First-principles data

compound & case & theory & remark & Franck–Condon (vertical) charge transition level, 0 → -1, above the GaN valence band edge [eV] & energy gained by relaxing the defect in charge state -1 from the geometry of charge state 0 [eV] & Franck–Condon (vertical) charge transition level, -1 → 0, above the GaN valence band edge [eV] & energy gained by relaxing the defect in charge state 0 from the geometry of charge state -1 [eV] & 1D configuration coordinate offset ΔQ, charge states 0/-1 [amu^½ Å] \\
\hline
missing N atom near the interface of an Al2O3 film on GaN(0001) & 1.5 Å into the GaN from interface 1, the Ga face, (0001), of GaN against Al2O3, at a site bonded to 4 Ga & hybrid DFT (HSE06) & one site in one model; a metastable level; this method missed its lab check & 3.59 & 0.85 & 1.87 & 0.87 & 3.2 \\